Calculated properties

Task: estimate the PET-OMAD-S (machine-learned potential) result for a neutral Zr monovacancy (V_Zr) in ZrSe₃ [P2₁/m, no. 11] (selenium-rich, 32 atoms/cell) (remark: doubtful: it includes the strain energy of another functional's geometry).
Answer: formation enthalpy 2.13 eV